{"formula": "CeSc3(BO3)4", "sg": "R32", "xc": "r²SCAN+U shifted to the HSE06 gap", "refractive index at 589 nm (across c)": 1.78, "refractive index at 589 nm (along c)": 1.72}
{"formula": "Ta2NiS6", "sg": "C2/m", "xc": "r²SCAN+rVV10", "elastic constant (C46) [GPa]": -4.6}
{"formula": "Sr3Zn4In2", "sg": "C2/m", "xc": "r2SCAN meta-GGA", "remark": "metallic, and in good metals electrons carry most of the heat", "bulk over shear modulus": 1.78, "longitudinal sound speed [km/s]": 3.60, "transverse sound speed [km/s]": 2.04, "mean sound speed [km/s]": 2.27, "Debye temperature [K]": 227, "minimum lattice thermal conductivity [W/(m K)]": 0.48}
{"formula": "Sc2NbCo5Si2", "sg": "P4/mbm", "xc": "r2SCAN meta-GGA", "magnetisation [T]": 0.29, "spin polarisation at Fermi level [%]": 77}
{"formula": "BaIn6Ga2", "sg": "P4/mmm", "xc": "r2SCAN meta-GGA", "absorption of a small sphere in water (400 to 700 nm) [μm²/μm³]": 8.3, "absorption of a small sphere in water (700 to 1350 nm) [μm²/μm³]": 2.4}
{"formula": "AlB12C2", "sg": "Cm", "xc": "r2SCAN meta-GGA", "mean electron mass [m_e]": 0.84}
{"formula": "Ag2GeO4", "sg": "Fddd", "xc": "r2SCAN meta-GGA", "mean Bader basin volume (Ag) [Å³]": 15.6, "mean Bader basin volume (Ge) [Å³]": 8.1, "mean Bader basin volume (O) [Å³]": 12.8}
{"formula": "Zr2MoO4(PO4)2", "sg": "Pbcn", "xc": "r2SCAN meta-GGA", "quadrupole coupling size (Mo) [MHz]": 0.752, "highest NQR line (Mo) [MHz]": 0.218, "field gradient Vzz (P) [×10²¹ V/m²]": 0.40, "field gradient's asymmetry (P)": 0.91}
{"formula": "Y2Au5Ga3", "sg": "Cmc2_1", "xc": "r2SCAN meta-GGA", "volume [Å³/atom]": 19.3}
{"formula": "Ge2TeSe", "sg": "R-3m", "xc": "r2SCAN meta-GGA", "distance to the next valence band [eV]": 1.53}
{"formula": "C8H20Br2N2", "sg": "P2_1/c", "xc": "r²SCAN+rVV10", "elastic constant (C11) [GPa]": 28.3, "elastic constant (C12) [GPa]": 10.7, "elastic constant (C13) [GPa]": 15.4, "elastic constant (C22) [GPa]": 35.4, "elastic constant (C23) [GPa]": 9.6, "elastic constant (C33) [GPa]": 25.9}
{"formula": "SrLa2Ni", "sg": "R3m", "xc": "r2SCAN meta-GGA", "electrons per atom (filled shells, La 5d)": 2.3, "band centre from the Fermi level (filled shells, La 5d) [eV]": -1.65, "electrons per atom (filled shells, La 4f)": 0.1, "band centre from the Fermi level (filled shells, La 4f) [eV]": -1.68, "electrons per atom (filled shells, Ni 3d)": 8.8, "band centre from the Fermi level (filled shells, Ni 3d) [eV]": -2.50}